DFT results

## NbOCl3 in P-421m
r2SCAN+rVV10 results
gap slope with pressure: -65.5 meV/GPa
calculated gap slope with log volume: 0.98 eV
calculated least direct gap slope with log volume: 1.01 eV
hydrostatic bulk modulus: 15.0 GPa

## CaIrO4 in #7
hybrid DFT (HSE06) results
mean electron effective mass: 1.80 m_e

## Ca3Cr3(AsO4)4 in #14
r2SCAN+U results
nearest neighbours (As–O): 1.65 Å
nearest neighbours (Cr–O): 1.99 Å
nearest neighbours (Ca–O): 2.29 Å

## Zn2PtBr8 in #12
r2SCAN+rVV10 results
energy above hull: 30 meV/atom
cohesive energy: 2.61 eV/atom
density: 5.09 g/cm³
formation energy with spin-orbit coupling: -0.662 eV/atom